Calculated properties

Task: estimate the r²SCAN result for the Ni-Cu-Al compound NiCu3Al6 (space group P3m1).
Answer: Bader volume averaged over Ni sites 24.4 Å3, Bader volume averaged over Cu sites 22.0 Å3 and Bader volume averaged over Al sites 8.7 Å3

Task: estimate the r²SCAN result for potassium barium phosphate (KBaPO4) (space group Pnma).
Answer: Bader volume averaged over K sites 18.7 Å3, Bader volume averaged over Ba sites 23.2 Å3, Bader volume averaged over P sites 2.8 Å3 and Bader volume averaged over O sites 16.1 Å3

Task: estimate the r²SCAN+rVV10 result for TlHgNbBr6 (thallium mercury niobium bromide) (space group P-31c).
Answer: Bader volume averaged over Tl sites 33.6 Å3, Bader volume averaged over Hg sites 38.0 Å3, Bader volume averaged over Nb sites 12.4 Å3 and Bader volume averaged over Br sites 37.1 Å3

Q: What does r²SCAN give for ZnSi2P3 (space group Imm2)?
A: The Bader volume averaged over Zn sites is 14.1 Å3, the Bader volume averaged over Si sites is 10.6 Å3 and the Bader volume averaged over P sites is 25.6 Å3.

Task: estimate the r²SCAN result for the Sr-Au-Zn compound Sr3AuZn (space group Pmmn).
Answer: Bader volume averaged over Sr sites 28.1 Å3, Bader volume averaged over Au sites 50.4 Å3 and Bader volume averaged over Zn sites 46.6 Å3

Task: estimate the r²SCAN result for NbAlB (space group Cmcm).
Answer: Bader volume averaged over Nb sites 14.6 Å3, Bader volume averaged over Al sites 13.2 Å3 and Bader volume averaged over B sites 10.1 Å3

Q: What does r²SCAN give for Sr3Al2ZrO9 (strontium aluminum zirconium oxide) (space group P-3m1)?
A: The Bader volume averaged over Sr sites is 15.6 Å3, the Bader volume averaged over Al sites is 3.1 Å3, the Bader volume averaged over Zr sites is 9.5 Å3 and the Bader volume averaged over O sites is 13.1 Å3.

Q: What does r²SCAN+rVV10 give for Nb2PtSe4S2 (space group C2/m)?
A: The Bader volume averaged over Pt sites is 19.8 Å3, the Bader volume averaged over Nb sites is 12.5 Å3, the Bader volume averaged over Se sites is 25.2 Å3 and the Bader volume averaged over S sites is 22.5 Å3.